Calculated properties

1. Mg3HfTi2Ir3Al3 (space group Imm2): LAK (remark: doubtful: it includes the strain energy of another functional's geometry) ΔE_mix vs. F-43m MgTiIrAl and F-43m MgHfIrAl 2.270 meV atom⁻¹
2. monoclinic β-molybdic oxide: DFT-PBEsol mean Mo–neighbor distance (6 nearest neighbors) 1.937 Å